First-principles data

t-phase HfO2 (P42/nmc) with 6.25 cation % La filled layer by layer into adjacent cation planes stacked along [010] of the polar phase and compensating vacancies at 1.56% of the O positions, no applied stress or strain, modeled with a Hf30La2O63 cell
functional: r2SCAN+rVV10
remark: the tetragonal cell is distorted, and is tetragonal only on average
average QTAIM atomic charge of La: 2.16 e
average QTAIM atomic charge of Hf: 2.73 e
average QTAIM atomic charge of O: -1.37 e